Compound, Space group, Case, Method, Remark, Result
C4Cl3CoO4Si, R3, -, rVV10, -, cell volume per atom 18.7 Å3/atom
NiRhF6, P-31c, -, GAM, -, total magnetic moment per atom 0.38 μB/atom
Fr8ZrSnTe8, Amm2, -, PBEsol, -, direction-averaged hole mass m_h (harmonic mean) 1.220 m₀
La4GePTe2, Cmmm, -, HSE06, -, density of states within about 0.4 eV of the Fermi energy 0.262 states/eV per atom
Sr3Zn4Si2, C2/m, at 3 GPa, WC, -, density of states within about 0.2 eV of the Fermi energy 0.385 states/eV per atom
AgCdSeF, P4/nmm, -, HSE06, -, density of states within about 0.2 eV of the Fermi energy 0.079 states/eV per atom
As2SSe2, C2/m, at 0.5 GPa, rev-vdW-DF2, -, electron effective mass m* 0.13 m₀
BaIr2In9, P6/mmm, -, r2SCAN, -, calculated band-gap energy 0.00 eV
Cs2RbCrF6, Fm-3m, -, HSEsol, -, compression modulus 39 GPa
ordered Ga0.2Al0.8As0.8Sb0.2, I-4m2, -, PET-OMat-S (machine-learned potential), -, "elastic modulus C44 46.15 GPa; ν_VRH 0.254; empirically estimated Vickers hardness 5.464 GPa; speed of sound (longitudinal, polycrystalline) 5.236 km s⁻¹; transverse acoustic velocity v_T in polycrystalline form 3.007 km s⁻¹; θ_D^el 340.7 K"
LuFeSi, P4/nmm, -, PBEsol, without LO-TO splitting, top zone-centre optical mode 398 cm-1
AlBiO3, C2/m, -, PBEsol, doubtful: two programs disagree under PBEsol, direction-averaged hole mass m_h (harmonic mean) 1.841 m₀
La2Al2Pb3Ge, P3m1, -1.6% uniaxial strain along [11-20], PBEsol, -, average lateral strain 0.675 %
MgMn2NbO6, P1, -, r2SCAN+rVV10, doubtful, electron effective mass m* 3.28 m₀
HfSnSi2O8, I-4m2, -, HSE06, -, calculated minimum direct band gap 4.654 eV
ordered ScSb0.5As0.25P0.25, P-3m1, -, HSE06, -, calculated band-gap energy 0.00 eV
PbO2, I41/amd, -, MVS, -, calculated minimum direct band gap 0.946 eV
ordered In0.4Ga0.6P0.8As0.2, Cm, at 6 GPa, HSE06, -, cell parameter a 12.99 Å; cell length b 3.906 Å; c 9.630 Å; theoretical density 4.966 g cm⁻³; mean distance to the closest neighbouring atom 2.361 Å; shortest Ga–neighbor distance in the first coordination shell 2.307 Å
Au5Cu3, I4mm, -, r2SCAN+D3(BJ)-ATM, -, cell volume per atom 15.2 Å3/atom
C6H3F3, C2/c, at 6 GPa, HSE12, -, calculated band-gap energy 5.52 eV
LaGaH6, R-3m, -, RPA@r2SCAN, -, E_f -0.08 eV per atom
trinickel carbide (Ni3C), P6322, "(10-10) biaxial strain, ε = +1.5%", r2SCAN+rVV10, -, density of states within about 0.2 eV of the Fermi energy 0.618 states/eV per atom
ordered Mg2Hf0.5Ti0.5O4, P-1, -, r2SCAN, -, direction-averaged hole mass m_h (harmonic mean) 0.931 m₀
L12 Fe3Ga, Pm-3m, "+1.5% uniaxial strain along [111], other dimensions held", PBEsol, -, mean distance to the closest neighbouring atom 2.544 Å; shortest Ga–neighbor distance in the first coordination shell 2.544 Å; longest Ga bond length in the first coordination shell 2.570 Å
CoPt5, P4/mmm, -, EAM (force field), -, lowest zone-centre optic mode frequency (negative when imaginary) 55.94 cm-1
Cs2NaNF6, Fm-3m, at 9 GPa, CHGNet 0.3.0 (machine-learned potential), -, cell volume per atom 13.5 Å3/atom
Au2CdSiS4, Pmn21, -, PET-OMat-S (machine-learned potential), -, lowest zone-centre optic mode frequency (negative when imaginary) 26.77 cm-1
ordered Cd0.125Zn0.875S0.875Se0.125, P3m1, -, SCAN, doubtful: it includes the strain energy of another functional's geometry, E_f -0.89 eV per atom
Cd4ScAlO7, P63/mmc, -, r2SCAN, -, direction-averaged hole mass m_h (harmonic mean) 4.353 m₀
InAg2Sb, P4/mmm, -, LDA, -, lowest zone-centre optic mode frequency (negative when imaginary) -56.69 cm-1
Pb2Sn2MgS5, R3m, at 6 GPa, r2SCAN, -, density of states within about 0.2 eV of the Fermi energy 0.029 states/eV per atom
GeSb4Se7, P-3m1, -, r2SCAN+rVV10, -, cell volume per atom 26.3 Å3/atom